Calculated properties

unsupported 5-cation-layer (111) slab cleaved from ferroelectric o-Hf$_{0.5}$Zr$_{0.5}$O$_{2}$ (Pca21), 6 H$_{2}$O adsorbed for every 45 Å² of each face, alternately stacked Hf and Zr planes, polar direction parallel to c / r²SCAN+rVV10 (remark: the same calculation in HSE06 missed its lab check; some molecules are loosely bound and turn easily; sensitive to the arrangement of H; the k-mesh can miss a band edge) / E$_{vac}$ − E$_{VBM}$(bulk) at the positive polar surface 5.04 eV / IP (bulk VBM, P⁻ surface) 7.80 eV
unsupported 8-cation-layer (011) slab cleaved from ferroelectric o-HfO$_{2}$ (Pca21), polar axis c, in-plane lattice relaxed, with areas as cut, with 1 × (OH⁻ added on the positive face and H⁺ added on the negative face) per 37 Å² cell / one-shot HSE06 on r²SCAN+rVV10 orbitals and geometries (remark: not checked against measurements; sensitive to the arrangement of H; the k-mesh can miss a band edge) / ionization energy I at the face with positive polarization charge 7.85 eV / ionization energy of the negative polar surface 6.83 eV / χ (P⁺ surface) 2.21 eV / EA (negative polar face) 1.19 eV / calculated band gap (counting any surface states) 5.64 eV
antipolar o-ZrO$_{2}$ (100) film (Pbca, freestanding, 6 cation layers thick), indices for (a, b, c) = (10.1, 5.3, 5.1) Å, 1 HF(ads) per 27 Å² on each side / HSE06 on r²SCAN+rVV10 geometries (remark: this method missed its lab check; sensitive to the arrangement of H; the k-mesh can miss a band edge) / ionization energy from the bulk VBM averaged over both surfaces 9.14 eV